{"compound": "4H-SiC", "space_group": "P63mc", "system": "N on C's site next to N on C's site, in its lowest form at each charge", "method": "DFT-HSE06", "remark": "the pair may not be bound; not checked against measurements", "variation in defect formation energy with Fermi level at the top of the valence band, charge state +1, isotropic volume change of -1.5% [meV]": -101, "change in defect formation energy at -2% biaxial strain in the (001) plane for charge state +1, with the Fermi level at the VBM [meV]": -142, "formation enthalpy change of the defect in charge state +1 with uniaxial loading along [100] to -1% strain, preferred orientation, Fermi energy at the valence-band edge [meV]": -8}
{"compound": "monoclinic hafnia", "space_group": "#14", "system": "Ta–H defect pair (Ta_Hf–H_i), in its lowest form at each charge", "method": "DFT-HSE06", "remark": "the pair may not be bound; not checked against measurements", "variation in defect formation energy with Fermi level at the top of the valence band, charge state +2, isotropic volume change of -1.5% [meV]": -69, "variation in defect formation energy with Fermi level at the top of the valence band, charge state +2, isotropic volume change of +1.5% [meV]": 29, "change in defect formation energy at -2% biaxial strain in the (001) plane for charge state +2, with the Fermi level at the VBM [meV]": -192, "change in defect formation energy at +2% biaxial strain in the (001) plane for charge state +2, with the Fermi level at the VBM [meV]": 72, "strain-induced shift in formation energy for charge state q = +2 with EF at the valence band maximum, uniaxial stress along [100], ε = -1% [meV]": -78, "strain-induced shift in formation energy for charge state q = +2 with EF at the valence band maximum, uniaxial stress along [100], ε = +1% [meV]": 71}
{"compound": "α-beryllia", "system": "Li–vacancy defect pair (LiBe–VO), in its lowest form at each charge", "method": "DFT-HSE06", "remark": "not checked against measurements", "ΔE^f (q = 0, hydrostatic, ΔV/V0 = -1.5%) [meV]": 87, "ΔE^f (q = 0, hydrostatic, ΔV/V0 = +1.5%) [meV]": -94, "ΔE_form (-2% biaxial strain, (001) plane, q = 0) [meV]": 171, "ΔE_form (+2% biaxial strain, (001) plane, q = 0) [meV]": -240, "formation energy at -1% strain under [100] uniaxial stress relative to the unstrained crystal, charge state 0, energetically most favourable orientation [meV]": 31, "formation energy at +1% strain under [100] uniaxial stress relative to the unstrained crystal, charge state 0, energetically most favourable orientation [meV]": -53}
{"compound": "bcc iron", "system": "Hf on a lattice site (HfFe)", "method": "RPBE", "remark": "this method missed its lab check", "hydrostatic strain-induced shift in formation energy at ΔV/V = -1.5% [meV]": 173, "hydrostatic strain-induced shift in formation energy at ΔV/V = +1.5% [meV]": -166, "ΔEf at -2% biaxial strain in the (110) plane [meV]": 283, "ΔEf at +2% biaxial strain in the (110) plane [meV]": -227, "change in defect formation energy at -1% strain under uniaxial stress along [100] [meV]": 35, "change in defect formation energy at +1% strain under uniaxial stress along [100] [meV]": -33}
{"compound": "corundum (aluminum oxide)", "system": "N–Zr defect pair (NO–ZrAl), in its lowest form at each charge", "method": "DFT-HSE06", "remark": "the supercell may bias an open shell's anisotropy; not checked against measurements", "variation in defect formation energy with Fermi level at the top of the valence band, charge state -1, isotropic volume change of -1.5% [meV]": 367, "variation in defect formation energy with Fermi level at the top of the valence band, charge state -1, isotropic volume change of +1.5% [meV]": -358, "change in defect formation energy at -2% biaxial strain in the (001) plane for charge state -1, with the Fermi level at the VBM [meV]": 825, "change in defect formation energy at +2% biaxial strain in the (001) plane for charge state -1, with the Fermi level at the VBM [meV]": -1013, "formation enthalpy change of the defect in charge state -1 with uniaxial loading along [100] to -1% strain, preferred orientation, Fermi energy at the valence-band edge [meV]": 116, "formation enthalpy change of the defect in charge state -1 with uniaxial loading along [100] to +1% strain, preferred orientation, Fermi energy at the valence-band edge [meV]": -198}
{"compound": "quartz (silicon dioxide)", "space_group": "#154", "system": "oxygen–silicon divacancy (VO–VSi), in its lowest form at each charge", "method": "DFT-HSE06", "remark": "depends on the cell's size; not checked against measurements", "ΔE^f (q = 0, hydrostatic, ΔV/V0 = -1.5%) [meV]": -117, "ΔE_form (-2% biaxial strain, (001) plane, q = 0) [meV]": 118, "formation energy at -1% strain under [100] uniaxial stress relative to the unstrained crystal, charge state 0, energetically most favourable orientation [meV]": -93}
{"compound": "zinc-blende gallium(III) arsenide", "system": "Bi-for-Ga substitution (BiGa), in its lowest form at each charge", "method": "DFT-HSE06", "variation in defect formation energy with Fermi level at the top of the valence band, charge state +2, isotropic volume change of -1.5% [meV]": 141, "variation in defect formation energy with Fermi level at the top of the valence band, charge state +2, isotropic volume change of +1.5% [meV]": -135, "change in defect formation energy at -2% biaxial strain in the (001) plane for charge state +2, with the Fermi level at the VBM [meV]": 375, "change in defect formation energy at +2% biaxial strain in the (001) plane for charge state +2, with the Fermi level at the VBM [meV]": 64, "strain-induced shift in formation energy for charge state q = +2 with EF at the valence band maximum, uniaxial stress along [110], ε = -1% [meV]": 170, "strain-induced shift in formation energy for charge state q = +2 with EF at the valence band maximum, uniaxial stress along [110], ε = +1% [meV]": 16}
{"compound": "diamond-cubic germanium", "space_group": "#227", "system": "C–S defect pair (CGe–SGe), in its lowest form at each charge", "method": "DFT-HSE06", "variation in defect formation energy with Fermi level at the top of the valence band, charge state +1, isotropic volume change of -1.5% [meV]": -120, "variation in defect formation energy with Fermi level at the top of the valence band, charge state +1, isotropic volume change of +1.5% [meV]": 111, "E_f(ε) − E_f(0) for charge state q = +1 with EF at the VBM, biaxial strain ε = -2% in the (001) plane, most favorable orientation [meV]": -136, "E_f(ε) − E_f(0) for charge state q = +1 with EF at the VBM, biaxial strain ε = +2% in the (001) plane, most favorable orientation [meV]": 346, "formation enthalpy change of the defect in charge state +1 with uniaxial loading along [110] to -1% strain, preferred orientation, Fermi energy at the valence-band edge [meV]": -49, "formation enthalpy change of the defect in charge state +1 with uniaxial loading along [110] to +1% strain, preferred orientation, Fermi energy at the valence-band edge [meV]": 23}